crystal  symmetry  system  theory  calculated smallest valence-to-conduction band gap at the same k-point [eV]  experimental value
RbScO$_2$  P6$_3$/mmc  -  HSE  5.508  -
wurtzite MgSe  P6$_3$mc  (11$\bar{2}$0) in-plane biaxial strain of +1.5%  r²SCAN  3.243  unstrained MgSe (zinc blende, F-43m): band gap = 4.05 eV (300 K)